1. Ti2Pt2SSe7 (P3m1), Te substituting for Se (site 6 of 7), 1 in 21: rVV10 substitution energy 0.62 eV
2. Ti2In5 (P4/mbm), Mn substitutional on Ti (Mn_Ti), site fraction 1/8: DFT-PBEsol substitution energy 1.38 eV
3. Zr3CoBi(001) surface (P2_1/m), t_film = 13.9 Å: r2SCAN+rVV10 work function 3.37 eV
4. CaZn2Si2(100) surface (I4/mmm), t_film = 6.3 Å: DFT-HSE06 density of states within about 0.2 eV of the Fermi level 0.357 states/eV per atom
5. Au2Ag7 (P-62m): PET-OMat-S (machine-learned potential) formation energy -0.02 eV/atom
6. Mg3La2Zn3(11-20) surface (R3m), t_film = 5.0 Å: DFT-r2SCAN work function 3.41 eV
7. beta-Mn-type Mo3Al2C, Pt substitutional on Al (Pt_Al), dopant: Pt, 12.5%: DFT-PBEsol (remark: doubtful: the cells may differ in a second way, such as a distortion that only some of them made, so their differences needn't come from the stated change) density of states within about 0.4 eV of the Fermi level 0.615 states/eV per atom
8. MgLaIr2Ge2 (P-3m1): rMS-RPBEl theoretical band gap 0.00 eV
9. MgC2(100) surface (P4_2/mnm), t_film = 15.7 Å: DFT-HSE06 ionization potential 7.08 eV
10. CrCoAl5 (P4/mmm), neutral Al vacancy (11-fold site), 28-atom cell, from the pure elements: DFT-PBEsol formation energy 2.10 eV
11. BaCuAlSi2(100) surface (I-4m2), t_film = 8.7 Å: DFT-HSE06 theoretical band gap 0.00 eV
12. pyrite-type FeTe2(001) surface (Pa-3), t_film = 15.4 Å: r2SCAN+rVV10 ionization potential 4.95 eV